Computed values

## W3TeO12 (space group P1)
DFT-HSE06 results
calculated band gap Eg: 3.3 eV

## NH4B3O5 (space group C2/c)
DFT-r2SCAN results
electron effective mass m*: 0.63 m₀